Calculated properties

When Rb2Cr2O7 (P21/c) is measured, the density is 3.2 g/cm³ (monoclinic). Within r2SCAN, Rb2Cr2O7 [P21/c] is found to have a distance to the convex hull of 0.0 meV/atom, a cohesive energy of the solid of 4.61 eV per atom and a ρ_calc of 3.22 g/cc.
SnGa5In8 [I-4] was studied in r2SCAN, where its volume equals 24 Å3/atom.